DFT results

- alpha-Al2O3 [R-3c], interstitial W, in its lowest form at each charge: DFT-HSE06 (remark: not checked against measurements) transition level above valence band (+2/+1) 5.44 eV, pressure coefficient of the transition level's height above the valence band (+2/+1) -8 meV/GPa, pressure coefficient of the transition level's depth below the conduction band (+2/+1) 59 meV/GPa
- amorphous oxide with a metal composition of In:Ga:Zn = 1:1:2, In atom (with a share of the trapped electrons; neighbours O at 2.12, 2.20, 2.35, 2.39 and 2.44 Å; nearest metal In at 2.74 Å; 2.7 Å from the defect) at interstitial H (charge -1; as a hydroxyl; nearest metals Ga at 2.4 Å, In at 2.7 Å, In at 2.8 Å, Zn at 3.0 Å and In at 3.0 Å): DFT-r2SCAN (remark: a learned potential made the glass; it may ionize in a larger cell; metals trap two of the electrons, and in HSE06 such forms are almost never as stable as charge +1; includes a lasting rearrangement of the glass) gain of s electrons in the atom's sphere (relative to the same atom without the defect) 0.15
- amorphous oxide with a metal composition of In:Ga:Zn = 2:1:1, Ga atom (bonded to 5 O; 3.97 Å from the defect) at an O vacancy holding one H (charge -1; as H on metal; the missing O was bonded to 3 In and 1 Zn; nearest metals Ga at 1.6 Å, In at 1.7 Å, In at 2.4 Å, Zn at 3.0 Å and In at 3.6 Å): DFT-r2SCAN (remark: such values missed their lab check; a learned potential made the glass; metals trap two of the electrons, and in HSE06 such forms are almost never as stable as charge +1; the sign means little, as η is near 1) quadrupole coupling C_Q of ⁷¹Ga -9.4 MHz, field-gradient asymmetry η 0.97
- fluorinated wurtzite ZnO(10-10) with 11.9 F/nm², ligand transfer F* + SnCl4 → Cl* + SnFCl3, which hands Cl to a top Zn atom (originally bonded to 4 F and 1 O), cell area 1.34 nm²: transition-state theory on ωB97M-V//r2SCAN+rVV10 (remark: r2SCAN+rVV10 missed its lab check on barriers; a higher saddle may lie on the way; much of the barrier may be the way back from a partly reacted state; the products lie above the transition state; the surface is metastable, as it has a lower form) log10 of the rate of crossing the barrier in s⁻¹ (from the gas at 1 Torr, per free site, 150 °C) 3.9, log10 of the rate of crossing the barrier in s⁻¹ (from the gas at 1 Torr, per free site, 250 °C) 3.2, log10 of the rate of crossing the barrier in s⁻¹ (from the gas at 1 Torr, per free site, 350 °C) 2.8, log10 of the rate constant of crossing the barrier in s⁻¹ (from the adsorbed state, 150 °C) 5.8, log10 of the rate constant of crossing the barrier in s⁻¹ (from the adsorbed state, 250 °C) 7.1, log10 of the rate constant of crossing the barrier in s⁻¹ (from the adsorbed state, 350 °C) 8.0
- a-SiO2 with a surface OH coverage of 4.1 per nm², reaction OH* + nPrCOOH → C4H7O2* + H2O (nPrCOOH = butanoic acid), 10 Pa gas pressure, 1.45 nm² cell: transition-state theory on ωB97M-V//r2SCAN+rVV10 (remark: not checked against measurements; one patch of a glass that a learned potential made; the slab has a lower form) Arrhenius activation energy of desorption of the gaseous product (250 °C) 0.46 eV, log10 of the rate constant of desorption of the gaseous product in s⁻¹ (250 °C) 11.2
- Sn on In's site beside a vacancy of Se in free-standing monolayer InSe: DFT-HSE06 (remark: such sites, shapes and spins missed their lab check) net spin moment (charge 0) 1 μB, distance from the Sn atom to its nearest neighbour, Se (charge 0) 2.67 Å, Bader charge of the Sn atom (charge 0) 0.49 e, net spin moment (charge -1) 0.0 μB, distance from the Sn atom to its nearest neighbour, Se (charge -1) 2.69 Å, Bader charge of the Sn atom (charge -1) 0.52 e
- uncovered (0001) face of ruthenium, surface Ru atom (bonded to 9 Ru, and to Hf of the adsorbate; level with the adsorbate-free surface's top heavy atom) beside the adsorbed product of the step HfCl4 → HfCl3* + Cl*, adsorbate coverage of 0.99 per nm²: r2SCAN ΔSCF on r2SCAN+rVV10 geometries (remark: its lab check passed, but had no case like this; the product may have lower forms) core-level Ru 3d5/2 binding energy (from the Fermi level, calibrated to one measured line) 279.58 eV, core-level Ru 3d5/2 binding-energy shift (relative to the substrate's own line) -0.41 eV, initial-state part of the Ru 3d5/2 shift (relative to the substrate's own line) -0.47 eV, final-state (screening) part of the Ru 3d5/2 shift (relative to the substrate's own line) 0.06 eV
- H-terminated Si0.5Ge0.5(100)-(2×1) with one H per dimer atom, reaction Si-H* + Zr(NMe2)4 → Si-Zr(NMe2)3* + HNMe2 (ligand exchange on a hydrogen-ended surface), surface supercell of 1.22 nm²: transition-state theory on r2SCAN+rVV10 (remark: not checked against measurements; a lower path may exist; one random arrangement of the alloy) log10 of the rate constant of crossing the barrier in s⁻¹ (from the adsorbed state, 100 °C) 6.6, log10 of the rate constant of crossing the barrier in s⁻¹ (from the adsorbed state, 200 °C) 7.9, log10 of the rate constant of crossing the barrier in s⁻¹ (from the adsorbed state, 300 °C) 8.8, log10 of the rate constant of crossing the barrier in s⁻¹ (from the adsorbed state, 400 °C) 9.4